DFT results

Calculations on Pd6Zn5Si (Immm) with r2SCAN yield a shortest Pd–Si bond length of 2.53 Å and a shortest Pd–Zn bond length of 2.60 Å.
With r2SCAN, we obtain for TlAc(SeO3)2 (R-3) a theoretical lowest direct energy gap with spin–orbit effects of 3.88 eV.
With r2SCAN, we obtain for Zr3Ti3Ga2Si (P-62m) a d ln M/d ln V of 8.22 and a bulk modulus of elasticity of 126 GPa.
Calculations on Tl2Ag2PaSe4 (C2/m) with r2SCAN+rVV10 shifted to the HSE06 gap yield a theoretical absorption edge offset above E_g of 0.60 eV, an energy at which direct absorption first reaches 10 per micrometre of 3.46 eV, a direct optical absorption coefficient α at λ = 589 nm of 0.43 per μm and an ideal solar cell efficiency η (thickness L = 0.5 μm, direct absorption) of 17.8 %.
Calculations on Rh3Sb (Pm-3m) with r2SCAN (remark: metallic, and in good metals electrons carry most of the heat) yield an electronic heat conductivity λ_e at room temperature by the Wiedemann–Franz–Lorenz law of 42 W/mK, a ratio of bulk to shear moduli (K/G) of 2.00, a v_l of 5.65 km/s, a shear wave velocity of 3.10 km/s, an average sound velocity of 3.45 km/s, a T_Debye of 416 K and a glass limit of κ_lat of 1.1 W/mK.
Calculations on Ti4Zn3Ga (Pmmm) with r2SCAN yield a gallium electric field gradient (V_zz) of -6.77 ×10²¹ V/m², a Ga-site field-gradient asymmetry parameter of 0.03, an unsigned quadrupole coupling constant (QCC) of Ga of 28.0 MHz and a highest nuclear quadrupole resonance frequency of gallium of 14.0 MHz.
Calculations on Ce3CuGeS7 (P6_3) with HSE06 yield a theoretical E_g^dir of 2.86 eV.
Calculations on SrBi(CO3)2 (C2/c) with r2SCAN yield a number of 6s electrons per bismuth atom in filled states of 1.9, a centre of gravity of the occupied Bi 6s states with respect to the Fermi energy of -10.85 eV, a number of 6p electrons per bismuth atom in filled states of 1.8, a centre of gravity of the occupied Bi 6p states with respect to the Fermi energy of -3.88 eV, a number of 2p electrons per carbon atom in filled states of 1.4 and a centre of gravity of the occupied C 2p states with respect to the Fermi energy of -8.25 eV.
Calculations on Zn3InGa2 (C2/m) with r2SCAN yield an indium electric field gradient (V_zz) of 2.44 ×10²¹ V/m², an In-site field-gradient asymmetry parameter of 0.50, an unsigned quadrupole coupling constant (QCC) of In of 45.5 MHz and a highest nuclear quadrupole resonance frequency of indium of 7.43 MHz.
Calculations on RaPtO3 (P6_3mc) with r2SCAN yield a volume per atom of 16.4 Å³/atom.
With r2SCAN, we obtain for Mg2Zn2Sn (Cmmm) a plasma energy ħω_p of 8.14 eV, an RMS Fermi velocity of 12.4 ×10⁵ m/s, a resistivity–mean free path product (ρλ) of 9.76 ×10⁻¹⁶ Ω m², a minimum plasma frequency of 7.45 eV, a highest plasma frequency ω_p in any direction of 9.06 eV and a figure of merit ρλ along the optimal transport axis of 8.11 ×10⁻¹⁶ Ω m².
With r2SCAN, we obtain for Sr2GaTiS5 (Cmc2_1) a magnetic moment per atom of 0.00 μ_B/atom.
With r2SCAN, we obtain for WCr2Al (Fm-3m) a D(E_F) with spin-orbit interaction of 0.09 per eV per atom and an atomization energy per atom with SOC of 4.59 eV/atom.
Calculations on La3Pt2Ga4 (C2/m) with r2SCAN yield a L* (CIELAB colour) of 78, a CIELAB a* of 0.00, a b* value of 5 and a chroma in the CIE L*a*b* colour space of 5.
Calculations on phosphorus (Pm) with r2SCAN+rVV10 shifted to the HSE06 gap yield a long-wavelength refractive index of 2.92, an ε_inf of 8.54, a n(589 nm) of 3.48, an optical anisotropy Δn in the long-wavelength limit of 0.614, a birefringence (λ = 589 nm) of 1.226 and an energy at which direct absorption first reaches 1 per micrometre of 2.17 eV. In the lab, P (black phosphorus, Cmce) shows a size of the birefringence of 0.245 (at 520 nm). In the lab, P (white, I-43m) shows a refractive index of 2.093 (at 657 nm).
With r2SCAN, we obtain for Ti2VRu (P4/mmm) an average Bader volume per Ti atom of 10.8 Å³, an average Bader volume per V atom of 17.4 Å³ and an average Bader volume per Ru atom of 21.8 Å³.
With r2SCAN, we obtain for Sc8C3S4F (R-3m) a plasma energy ħω_p of 3.17 eV, an RMS Fermi velocity of 4.48 ×10⁵ m/s, a resistivity–mean free path product (ρλ) of 24.3 ×10⁻¹⁶ Ω m², a minimum plasma frequency of 3.07 eV, a highest plasma frequency ω_p in any direction of 3.35 eV and a figure of merit ρλ along the optimal transport axis of 21.2 ×10⁻¹⁶ Ω m².
Calculations on Sc2MnCo2 (Immm) with r2SCAN yield a mean ε2 over 800–2500 nm (interband only, no Drude term) of 32.
Calculations on YNiCu11 (C2/m) with r2SCAN yield a shear modulus of 52.1 GPa, a modulus of elasticity of 139 GPa, a Poisson's ratio ν of 0.34, a ρ of 8.45 g/cm3, a bulk modulus of elasticity of 143 GPa and a Ranganathan–Ostoja-Starzewski anisotropy index of 0.51.
With r2SCAN+U, we obtain for langasite Ba3Fe3TaSi2O14 a m_e* of 13.00 m_0.
Calculations on KCdZnBr5 (C2/c) with HSE06 yield a theoretical E_g^dir of 3.90 eV and a theoretical band gap in the presence of spin-orbit coupling of 3.81 eV.
With r2SCAN, we obtain for Sc6P3Se2S (C2/m) a Fermi-level DOS projected onto Sc 3d orbitals (per eV per Sc atom) of 0.65, a Fermi-level DOS projected onto P 3p orbitals (per eV per P atom) of 0.056, a Fermi-level DOS projected onto Se 4p orbitals (per eV per Se atom) of 0.072 and a Fermi-level DOS projected onto S 3p orbitals (per eV per S atom) of 0.062.
With r2SCAN, we obtain for V3Rh2Pt (Imma) a total spin mag. moment incl. SO coupling of 0.34 μB per formula unit.
With r2SCAN+rVV10, we obtain for CsKAgSb (P2_1/m) a C11 of 33.0 GPa, a C12 of 9.3 GPa, a C13 of 15.9 GPa, a C22 of 30.9 GPa, a C23 of 18.0 GPa and a C33 of 27.4 GPa.